DFT results

DFT (r2SCAN) predicts that Ba2Pd6AlP (R-3m) has an absorption of a small sphere in water (400 to 700 nm) of 18 μm²/μm³ and an absorption of a small sphere in water (700 to 1350 nm) of 5.0 μm²/μm³.
DFT (r2SCAN) gives Tl2GaF8 (C2/m) an absorption of a small sphere in water (400 to 700 nm) of 0.58 μm²/μm³ and an absorption of a small sphere in water (700 to 1350 nm) of 28 μm²/μm³.